First-principles data

When MoO2Cl2 adsorbed on a full inhibitor layer of butanethiol (bound by BuSH → C4H9S* + H*; 0.7 per nm²) on a-SiO₂ in the dried state (surface concentration of free OH: 1.4/nm²) with Si sites that are strained and exposed (A = 1.45 nm², P = 10 Pa) is calculated with transition-state theory on r2SCAN+rVV10 (remark: not checked against measurements; one patch of a glass that a learned potential made; the slab has a lower form; with estimated vibrations), the base-10 logarithm of the equilibrium fractional coverage of the intact adsorbate at 400 °C, without reactions is -7.9.
We ran r²SCAN on an O atom (bonded to 1 In, 1 Ga and 1 Zn; 3.89 Å from the defect) at an O vacancy holding two H (charge 0; as two H on metals; the missing O was bonded to 1 In and 3 Zn; nearest metals Zn at 1.9 Å, In at 2.0 Å, Zn at 2.1 Å, Zn at 2.9 Å and Zn at 3.1 Å) in low-density a-InGaZnO₄ model with ρ = 4.75 g·cm⁻³ (remark: not checked against measurements; a learned potential made the glass; with the core hole its sign may differ) and found that its O 1s binding energy shift without final-state effects, relative to the O average in the defect-free film is 0.09 eV and its O 1s BE shift (initial state only, same atom, defective minus pristine) is -0.38 eV.